{"formula": "GeSiN2O", "sg": "Cm", "case": "uniaxially strained by -3% along [010]", "xc": "PBE", "strain energy E_s [meV/atom]": 7.900, "σ (uniaxial, tension positive) [GPa]": -6.000}
{"formula": "LiAsO3", "sg": "R-3c", "case": "+0.5% biaxial strain in the (0001) plane", "xc": "PBEsol", "calculated bandgap energy [eV]": 2.37}